Calculated properties

At the PBEsol with a finer k-mesh on r²SCAN+rVV10 geometries level, a ZrO₂(001) thin-film capacitor (polar Pca21 phase, VO₂-terminated SrVO₃(001) electrodes, short-circuited) (8 cation planes thick, cubic perovskite SrVO3 strained to fit the film, abrupt single-domain model, polarization counted from cubic fluorite) (remark: the same calculation in r2SCAN+rVV10 missed its lab check; the electrode is strained by up to 6.3%; an electrode reconstructed; sensitive to spin; includes any change in the interface's bonding) shows a ferroelectric modulation of the electron barrier height (polarisation away from minus towards the electrode) of -1.08 eV.

At the HSE06 on r²SCAN geometries level, an O atom (bonded to 2 Ga and 2 Zn; 2.07 Å from the defect) at interstitial H (charge +1; as a hydroxyl; nearest metals Zn at 2.4 Å, Zn at 2.5 Å, Ga at 2.6 Å, Zn at 2.7 Å and In at 2.7 Å) in amorphous In-Ga-Zn oxide (In:Ga:Zn = 1:3:2) (remark: such values missed their lab check; a learned potential made the glass) shows an oxygen-17 quadrupolar coupling C_Q of 3.17 MHz.

At the ωB97M-V//ωB97X-D3(BJ) level, the gas-phase dissociation Ta(GeH3)Cl4⁺ (rearranged) → TaCl4⁺ + GeH3 (remark: not checked against measurements) shows an energy of dissociation at 0 K of 0.97 eV.

According to scalar-relativistic r²SCAN, an isolated Kr⁰–Mo⁰ atom pair (minimum-energy electronic state among those found) has a relative energy E_rel of the second-lowest vs. the lowest electronic configuration found at 1.1 Å of 0.29 eV, a relative energy E_rel of the second-lowest vs. the lowest electronic configuration found at 1.2 Å of 0.47 eV, a relative energy E_rel of the second-lowest vs. the lowest electronic configuration found at 1.3 Å of 0.03 eV, a relative energy E_rel of the second-lowest vs. the lowest electronic configuration found at 1.4 Å of 0.35 eV, a relative energy E_rel of the second-lowest vs. the lowest electronic configuration found at 1.5 Å of 0.82 eV and a relative energy E_rel of the second-lowest vs. the lowest electronic configuration found at 1.8 Å of 0.82 eV.